Calculated properties

Pb5S2Te3 (C2/m), Se substituting for Te (site 1 of 2), 1 in 9 by rev-vdW-DF2 => substitution energy E_sub -0.31 eV
Mg3Pb5S7Se (Cm), Cl substituting for S (site 7 of 7), 1 in 21 by r2SCAN+rVV10 => substitution energy E_sub -0.27 eV